Calculated properties

monoclinic RhV4 (C2/m), (010) slab, film 4.1 angstroms in thickness / DFT (r2SCAN) / density of states within about 0.2 eV of the Fermi energy: 1.082 states/eV per atom
In4S2Se3Te, neutral point defect V_Se (site 2 of 3) in a sheet, 20-atom supercell / HISS+SOC / calculated widest gap in the density of states around E_F: 1.306 eV / calculated energy separation between the highest filled and lowest empty states: 1.306 eV